Simulation summary

Calculations on KNaAmNbO5 in P4/nmm with HSE06 yield a theoretical minimum direct band gap of 3.72 eV.
Calculations on SnMoF5 in C2/c with HSE06 yield a theoretical minimum direct band gap of 3.88 eV.
With HSE06, we obtain for MgFeF5 in P2_1/c a theoretical minimum direct band gap of 5.17 eV.
With HSE06, we obtain for K2PdAt4 in P4/mmm a theoretical minimum direct band gap of 1.44 eV, a theoretical band gap in the presence of spin-orbit coupling of 0.66 eV and a theoretical direct band gap with SOC of 1.22 eV.
Calculations on Ni3(P2O7)2 in P2_1/c with HSE06 yield a theoretical minimum direct band gap of 1.04 eV.
With HSE06, we obtain for Ba2Cu2RuO6 in C2/m a theoretical minimum direct band gap of 0.58 eV.
Calculations on Sc2TiO5 in Pnma with r2SCAN yield a theoretical minimum direct band gap of 3.67 eV.
With HSE06, we obtain for Ra2MgMoO6 in Fm-3m a theoretical minimum direct band gap of 3.51 eV, a theoretical band gap in the presence of spin-orbit coupling of 3.43 eV and a theoretical direct band gap with SOC of 3.52 eV.
Calculations on LiPdIrF6 in P-31c with r2SCAN yield a theoretical minimum direct band gap of 1.20 eV and a theoretical band gap in the presence of spin-orbit coupling of 0.79 eV.
Calculations on ScPSe2S2 in P-1 with r²SCAN+rVV10 yield a theoretical minimum direct band gap of 1.74 eV.
Calculations on RbTa3O6(TeO3)2 in Pbcm with HSE06 yield a theoretical minimum direct band gap of 4.48 eV, a theoretical band gap in the presence of spin-orbit coupling of 4.30 eV and a theoretical direct band gap with SOC of 4.47 eV.
With HSE06, we obtain for ZnV3O(PO4)3 in P2_1 a theoretical minimum direct band gap of 2.32 eV.